First-principles data

Calculations on Zr_Ta in D022 tantalum trialuminide (20% Zr-doped) with TPSS yield an electronic density of states near the Fermi level (within about 0.4 eV) of 0.224 states/eV per atom. Calculations on neutral Ni_Cu (next to 4 Al, 6 Cu and 2 Ni) in intermetallic NiCu5Al2 (P4/mmm, #123) (32-atom simulation cell) with HSE03 yield an electronic density of states near the Fermi level (within about 0.4 eV) of 0.300 states/eV per atom.